DFT results

[r²SCAN] rhombohedral alite (Ca₃SiO₅): splitting of the top two valence bands = 0.53 eV
[r²SCAN] LaPdAl (space group Pnma): Pd NQCC (absolute value) = 267 MHz, highest ν_NQR(Pd) = 80.1 MHz, electric field gradient V_zz at Al = -1.39 ×10²¹ V/m², Al quadrupolar asymmetry parameter η_Q = 0.44, Al NQCC (absolute value) = 4.92 MHz, highest ν_NQR(Al) = 1.43 MHz
[r²SCAN] CaNi₆Sb₄ (space group P6̄m2): density of states at the Fermi level with spin-orbit coupling = 0.46 per eV per atom
[r²SCAN] La₅Os₂O₁₂ (space group C2/m), 189Os Mössbauer spectroscopy: Os Mössbauer isomer shift with respect to the ¹⁸⁹Ir source = 0.45 mm/s